Computed values

With PBEsol, we obtain for an atomic F adsorbate on the (111)-oriented surface of Al (aluminium) (space group Fm-3m) (unreconstructed, with the B step (close-packed, with a triangular microfacet), on the vicinal (332) surface with terraces 13.1 Å wide, one F per 8.5 Å of step, with F at the step, bonded to 1 Al of the step's edge) (remark: not checked against measurements) a ΔE vs. lowest-energy terrace site of -0.38 eV.
With r2SCAN+rVV10 on rescaled PBEsol geometries, we obtain for an atomic O adsorbate on the (110)-oriented surface of NiAl (nickel monoaluminide) (space group Pm-3m) (unreconstructed, with the step along [1-11], on the vicinal (5 4 -1) surface with terraces 10.5 Å wide, one O per 9.9 Å of step, with O at the step, bonded to 1 Al of the step's edge, 1 Al of the terrace and 1 Ni of the step's edge) (remark: not checked against measurements) a ΔE vs. lowest-energy terrace site of -0.29 eV.
Calculations on an atomic P adsorbate on the (111)-oriented surface of Cu (copper) (space group Fm-3m) (unreconstructed, with the B step (close-packed, with a triangular microfacet), on the vicinal (332) surface with terraces 11.7 Å wide, one P per 7.6 Å of step, with P in the terrace's middle, in an hcp hollow, bonded to 3 Cu of the terrace) with r2SCAN+rVV10 on rescaled PBEsol geometries (remark: not checked against measurements) yield a ΔE vs. lowest-energy terrace site of 0.03 eV.
Calculations on an atomic F adsorbate on the (110)-oriented surface of RuAl (ruthenium monoaluminide) (space group Pm-3m) (unreconstructed, with the step along [1-11], on the vicinal (5 4 -1) surface with terraces 10.9 Å wide, one F per 10.3 Å of step, with F at the step, bonded to 1 Al of the step's edge and 1 Ru of the step's edge) with PBEsol (remark: not checked against measurements) yield a relative energy vs. the lowest-energy terrace site, smaller of 2 distinct values of -0.69 eV and an energy relative to the most stable terrace site (higher of 2 distinct values) of -0.60 eV.